crystal  symmetry  system  functional  remark  result
Mn2FeCo  -  (11-20) film, about 7 Å thick, with Ni for the outermost Mn  DFT-PBEsol  doubtful  mean nearest-neighbor separation 2.363 Å; thickness t measured between outermost atomic centres 6.149 Å; first-neighbor distance from a substitutional site to the film's host atoms 2.369 Å
Y2Zn2Al  No. 127  (100)-oriented surface, 10.4 Å thick layer  DFT-r2SCAN  -  mean nearest-neighbor separation 2.742 Å; film thickness (nucleus to nucleus) 9.048 Å; shortest interatomic distance 2.537 Å
Ca2NiC2  No. 164  (010)-oriented surface, 8.9 Å thick layer  DFT-PBEsol  -  mean nearest-neighbor separation 1.893 Å; film thickness (nucleus to nucleus) 6.865 Å; shortest interatomic distance 1.309 Å
TaTiSi2  No. 166  (11-20)-oriented surface, 7.1 Å thick layer  DFT-r2SCAN  -  mean nearest-neighbor separation 2.501 Å; film thickness (nucleus to nucleus) 5.886 Å; shortest interatomic distance 2.432 Å
Sc2O  P-3m1  (11-20) surface, 8.0 Å film  DFT-r2SCAN  -  mean nearest-neighbor separation 2.125 Å; film thickness (nucleus to nucleus) 6.447 Å; shortest interatomic distance 2.028 Å
Sr3YZn4  No. 123  (110)-oriented surface, 7.9 Å thick layer  DFT-r2SCAN  -  mean nearest-neighbor separation 3.151 Å; film thickness (nucleus to nucleus) 5.718 Å; shortest interatomic distance 2.932 Å
CoPt4  No. 166  (10-11)-oriented surface, 4.7 Å thick layer  DFT-PBEsol  -  mean nearest-neighbor separation 2.516 Å; film thickness (nucleus to nucleus) 3.339 Å; shortest interatomic distance 2.458 Å
CaSc2Pd2  P4/mbm  (100) surface, 11.7 Å film  DFT-r2SCAN  -  mean nearest-neighbor separation 2.739 Å; film thickness (nucleus to nucleus) 9.754 Å; shortest interatomic distance 2.638 Å
Sc2AsSe  -  (11-20) film, about 10 Å thick ({110} on the underlying cubic axes), with Bi for the outermost Sc  DFT-PBEsol  -  mean nearest-neighbor separation 2.684 Å; thickness t measured between outermost atomic centres 8.967 Å; first-neighbor distance from a substitutional site to the film's host atoms 2.729 Å
CuHgInTe3  No. 8  (010)-oriented surface, 4.4 Å thick layer  DFT-r2SCAN  -  mean nearest-neighbor separation 2.605 Å; film thickness (nucleus to nucleus) 2.964 Å; shortest interatomic distance 2.514 Å
AgBS2  -  thin film exposing the (100) face, ca. 13 Å thick, in the ordered crystal's own setting, outermost S sites occupied by Te  DFT-PBEsol  -  mean nearest-neighbor separation 2.006 Å; thickness t measured between outermost atomic centres 12.33 Å; first-neighbor distance from a substitutional site to the film's host atoms 2.146 Å
Rh3Al4  No. 166  (0001)-oriented surface, 13.4 Å thick layer  DFT-r2SCAN  -  mean nearest-neighbor separation 2.500 Å; film thickness (nucleus to nucleus) 11.68 Å; shortest interatomic distance 2.490 Å
Pd3Ni  No. 139  (100)-oriented surface, 5.7 Å thick layer  DFT-PBEsol  -  mean nearest-neighbor separation 2.617 Å; film thickness (nucleus to nucleus) 3.809 Å; shortest interatomic distance 2.547 Å
BaAuGe2  No. 63  (001)-oriented surface, 8.9 Å thick layer  DFT-r2SCAN  -  mean nearest-neighbor separation 2.753 Å; film thickness (nucleus to nucleus) 7.052 Å; shortest interatomic distance 2.416 Å
Sc2NiAg  No. 123  (110)-oriented surface, 6.7 Å thick layer  DFT-r2SCAN  -  mean nearest-neighbor separation 2.698 Å; film thickness (nucleus to nucleus) 4.563 Å; shortest interatomic distance 2.500 Å
Ru  No. 166  (0001)-oriented surface, 4.3 Å thick layer  DFT-r2SCAN  -  mean nearest-neighbor separation 2.517 Å; film thickness (nucleus to nucleus) 1.977 Å; shortest interatomic distance 2.517 Å
Sc2Ag2SnS6  No. 12  (010)-oriented surface, 16.7 Å thick layer  DFT-r2SCAN  -  mean nearest-neighbor separation 2.540 Å; film thickness (nucleus to nucleus) 15.07 Å; shortest interatomic distance 2.450 Å
Pt2Se3Te  P2/m  sheet, 2 layers  r²SCAN+rVV10  -  mean nearest-neighbor separation 2.539 Å; thickness t measured between outermost atomic centres 19.16 Å; average layer spacing d_avg 10.77 Å
CaMgYZn  -  thin film exposing the (110) face, around 10 angstroms thick, outermost calcium swapped out for barium  DFT-PBEsol  -  mean nearest-neighbor separation 3.046 Å; thickness t measured between outermost atomic centres 9.035 Å; first-neighbor distance from a substitutional site to the film's host atoms 3.391 Å
IrRh2In4  -  thin film exposing the (10-11) face, ca. 8 Å thick, in the ordered crystal's own setting, outermost In sites occupied by Al  DFT-PBEsol  -  mean nearest-neighbor separation 2.525 Å; thickness t measured between outermost atomic centres 5.969 Å; first-neighbor distance from a substitutional site to the film's host atoms 2.398 Å
Ti2ZnGe3  No. 38  (010)-oriented surface, 9.1 Å thick layer  DFT-r2SCAN  -  mean nearest-neighbor separation 2.580 Å; film thickness (nucleus to nucleus) 7.637 Å; shortest interatomic distance 2.537 Å
Cr2ZrS4  -  thin film exposing the (001) face, ca. 11 Å thick, in the ordered crystal's own setting, outermost S sites occupied by Se  DFT-PBEsol  -  mean nearest-neighbor separation 2.354 Å; thickness t measured between outermost atomic centres 8.643 Å; first-neighbor distance from a substitutional site to the film's host atoms 2.545 Å
ThTlTe2Br  No. 11  (110)-oriented surface, 8.0 Å thick layer  DFT-r2SCAN  -  mean nearest-neighbor separation 2.925 Å; film thickness (nucleus to nucleus) 7.479 Å; shortest interatomic distance 2.751 Å
BaPt2Zn2  I4/mmm  (100) surface, 8.6 Å film  DFT-r2SCAN  -  mean nearest-neighbor separation 2.678 Å; film thickness (nucleus to nucleus) 6.478 Å; shortest interatomic distance 2.502 Å
Sc2RhPd  P4/mmm  (110) surface, 9.0 Å film  DFT-r2SCAN  -  mean nearest-neighbor separation 2.719 Å; film thickness (nucleus to nucleus) 6.920 Å; shortest interatomic distance 2.614 Å
MgZrNi2  No. 225  (110)-oriented surface, 6.6 Å thick layer  DFT-r2SCAN  -  mean nearest-neighbor separation 2.589 Å; film thickness (nucleus to nucleus) 4.704 Å; shortest interatomic distance 2.526 Å
Sb2AsSe2  No. 12  isolated sheet, 1 layer thick  HSE06+D3  -  mean nearest-neighbor separation 2.530 Å; thickness t measured between outermost atomic centres 2.665 Å; unit-cell parameter a 3.990 Å; b-axis length 24.01 Å
WSTe  No. 51  isolated sheet, 2L  HSE06+D3  -  mean nearest-neighbor separation 2.491 Å; thickness t measured between outermost atomic centres 10.56 Å; average layer spacing d_avg 6.860 Å
Hf3S2Se2Te2  C2  sheet, 2 layers  HSE06+D3  -  mean nearest-neighbor separation 2.630 Å; thickness t measured between outermost atomic centres 10.31 Å; average layer spacing d_avg 6.628 Å
HfZrCS  R3m  (11-20) surface, 5.0 Å film  DFT-r2SCAN  -  mean nearest-neighbor separation 2.263 Å; film thickness (nucleus to nucleus) 3.986 Å; shortest interatomic distance 2.133 Å
In2AlAsSb2  No. 119  (100)-oriented surface, 8.8 Å thick layer  DFT-HSE06  -  mean nearest-neighbor separation 2.654 Å; film thickness (nucleus to nucleus) 7.286 Å; shortest interatomic distance 2.608 Å
Hf2MoIn  No. 123  (110)-oriented surface, 4.8 Å thick layer  DFT-r2SCAN  -  mean nearest-neighbor separation 2.780 Å; film thickness (nucleus to nucleus) 2.763 Å; shortest interatomic distance 2.679 Å